Calculated properties

compound; symmetry; system; method; result
MoN (molybdenum mononitride); No. 62; Os replacing Mo (Os_Mo); r2SCAN; "Bader charge of Os 1.07 e; magnetic moment of Os 0 μB; relaxation volume -0.4 Å³; shortest Os-N distance 2.15 Å; shortest Os-Mo distance 2.70 Å"
W; Pm-3n; Os on W's site, the lowest of the inequivalent sites; r2SCAN; "Bader charge of Os -1.40 e; magnetic moment of Os 0 μB; relaxation volume -2.4 Å³; shortest Os-W distance 2.81 Å"